[PBEsol+D3(BJ)] ordered In0.5Ga0.5Bi (I-42d): density of states within about 0.2 eV of the Fermi energy = 0.093 states/eV per atom
[PBEsol] CaSr2Sb2 (P-3m1): lowest zone-centre optic mode frequency (negative when imaginary) = 69.58 1/cm
[LDA] HfTi2SiC4 (P3m1): average electron effective mass = 0.58 m_0
[EAM (force field)] ZrTiPd (P4/nmm) (remark: doubtful: it relaxed to a cell whose proportions differ from the given one's by over 8%): cell volume per atom = 19.0 A^3/atom
[r²SCAN] β-CdAg2I4 (I-42m): calculated minimum direct band gap = 2.239 eV
[PBEsol] SrRhGe3 (I4mm), at 5 GPa: cell volume per atom = 18.8 A^3/atom
[PBEsol] K2Ag4BiAs (Pmm2) (remark: without LO-TO splitting): highest phonon wavenumber at q = 0 (without LO–TO splitting) = 182 1/cm
[PBEsol] Mg2PtCu (Cmmm), on the lattice of Mg2PtPd (remark: doubtful): mean Fermi speed = 8.322 10⁵ m/s
[PBEsol+D3(BJ)] Ba2CuAuO4 (P4/mmm), -3% biaxial strain in the (100) plane: net magnetization = 0.00 μB per atom
[N12] MgCdZn2O4 (Cmmm), +0.75% shear strain between [010] and [001]: strain energy = 0.101 meV atom⁻¹, shear component of the stress tensor = 0.480 GPa
[HISS] TiRh2 (Cmmm): density of states within about 0.2 eV of the Fermi energy = 0.414 states/eV per atom
[r²SCAN] SrRh2P2 (P3221): lowest zone-centre optic mode frequency (negative when imaginary) = 107.6 1/cm
[MACE-MPA-0 (machine-learned potential)] Au4Al2Sn3BiSb2 (I-42m): K0 = 68 GPa
[DD-RSH-CAM] Na4ZnAsP (R3m): calculated band gap Eg = 1.76 eV
[r2SCAN+D3(BJ)] ordered Ba0.75Ca0.25Se (P4/mmm) (remark: doubtful: it includes the strain energy of another functional's geometry): formation enthalpy = -2.33 eV/atom
[PET-MAD-S 1.6 (machine-learned potential)] Lu4S4TeSe (C2/m): K0 = 53 GPa
[r2SCAN+SOC] Be2Zn2Te3S (Pm): cell volume per atom = 23.1 A^3/atom
[r²SCAN] ScPdP (F-43m): mh* (harmonic average over directions) = 0.216 m_0
[HSE06] NbMoRh2Al4 (P-4m2): density of states within about 0.2 eV of the Fermi energy = 0.460 states/eV per atom
[SCAN0] Cs2SnCl4Br2 (I4/mmm): cell volume per atom = 32.7 A^3/atom
[HSE06] BeAu2I3Br (Cm): calculated minimum direct band gap = 2.249 eV
[PET-OMAD-S (machine-learned potential)] TiRu3 (Pm-3m): longitudinal sound speed in the polycrystalline material = 6.032 km/s, shear sound speed (polycrystalline) = 3.006 km/s, θD from the mean sound velocity = 419.2 K
[HSE06] WTlOIBr3 (Cm): calculated band gap Eg = 0.00 eV
[MACE-MPA-0 (machine-learned potential)] MgAgSn (P63/mmc): cell volume per atom = 21.5 A^3/atom